First-principles data

zinc-blende InP [F-43m, No. 216], P-on-In antisite defect adjacent to a P-on-In antisite defect, charge +1, spin 1/2, about C1 symmetry, nucleus: P with 3 P at 2.24 to 2.27 Å, part of the defect, 5.02 Å from the atom with the most spin by r²SCAN on HSE06 geometries (remark: this charge is never the stable one; the isotropic part lacks core polarization) -> isotropic ³¹P hyperfine coupling a -10.2 MHz, axial ³¹P hyperfine coupling b (A∥ = a + 2b) 1.68 MHz
zinc-blende GaP, Cr replacing Ga, charge 0, spin 3/2, about C3v symmetry, nucleus: P with 3 Ga at 2.35 to 2.38 Å and 1 Cr at 2.36 Å, 2.36 Å from the atom with the most spin, mean of 3 alike by PBEsol on HSE06 geometries (remark: the isotropic part lacks core polarization; in a test radical the isotropic part was over 25% off the all-electron value) -> isotropic ³¹P hyperfine coupling a -45.0 MHz, axial ³¹P hyperfine coupling b (A∥ = a + 2b) -8.99 MHz